First-principles data

## Cs2CuNbTe4 (Pca2_1, orthorhombic)
r²SCAN results
volume: 41 Å3/atom

## InZrS3 (P-31m, trigonal)
r2SCAN+rVV10 results
volume: 26 Å3/atom

## Ti6CN5 (C2/m, monoclinic)
r²SCAN results
volume: 10 Å3/atom

## LaPd2O3 (Pmmn, orthorhombic)
r²SCAN results
volume: 15 Å3/atom

## Mo4N3 (Imm2, orthorhombic)
r²SCAN results
volume: 11 Å3/atom

## TiVO4 (C2/m, monoclinic)
r2SCAN+U results
volume: 12 Å3/atom

## Zr2CoNiGeSb (R3m, rhombohedral)
r²SCAN results
volume: 18 Å3/atom

## CsTl3Mn2Sn2Te8 (P222)
r2SCAN+rVV10 results
volume: 34 Å3/atom

## TaSe3 (P21/m)
optB86b-vdW results
volume: 21 Å3/atom

## ZrNbFeCoSnTe (R3m)
r2SCAN+rVV10 results
volume: 18 Å3/atom

## TiAlB4 (P6/mmm)
r²SCAN results
volume: 9 Å3/atom

## GaAlN2 (Pmn2_1, orthorhombic)
r2SCAN+rVV10 results
volume: 11 Å3/atom

## LiAl2VN4 (Pmn2_1, orthorhombic)
r²SCAN results
volume: 11 Å3/atom

## CeThO4 (R-3m, rhombohedral)
HSE results
volume: 14 Å3/atom

## GeSb2Te4 (Pnma)
r²SCAN results
volume: 33 Å3/atom

## KPrCd2S4 (P-3m1)
r²SCAN results
volume: 27 Å3/atom

## Mg2PdAgGeSb (I212121)
r2SCAN+rVV10 results
volume: 20 Å3/atom

## LaAlN2 (C2/c, monoclinic)
HSE results
volume: 15 Å3/atom

## TlBiSe2 (R-3m)
r2SCAN+rVV10 results
volume: 29 Å3/atom

## KCuHfTeSe2 (Cmcm, orthorhombic)
r2SCAN+rVV10 results
volume: 26 Å3/atom

## BaSrHgSn (P4/nmm, tetragonal)
r2SCANh results
volume: 35 Å3/atom

## ZnThF6 (R-3m, rhombohedral)
r²SCAN results
volume: 12 Å3/atom

## Zn3Si2As6H4 (Fdd2, orthorhombic)
r2SCANh results
volume: 18 Å3/atom

## LaBiO2Se (Cmcm)
r²SCAN results
volume: 19 Å3/atom

## Ag3PSe4 (P-43m, cubic), spin-paired calculation
r2SCAN+rVV10 results
volume: 25 Å3/atom

## Na2CaTa2Nb2O8 (P2/m, monoclinic)
r²SCAN results
volume: 12 Å3/atom

## KAgTa2Si4O14 (Cmm2, orthorhombic)
r²SCAN results
volume: 14 Å3/atom

## CsSn2Cl6 (Fm-3m, cubic)
r2SCAN+rVV10 results
volume: 34 Å3/atom

## CuAu2O4 (I4_1/a, tetragonal)
r2SCAN+U results
volume: 12 Å3/atom

## Pt2SnS6 (P-31m, trigonal)
r2SCAN+rVV10 results
volume: 21 Å3/atom

## ZnCrSe2 (P-4m2)
HSEsol results
volume: 23 Å3/atom

## La2YO4 (Fd-3m, cubic)
r²SCAN results
volume: 18 Å3/atom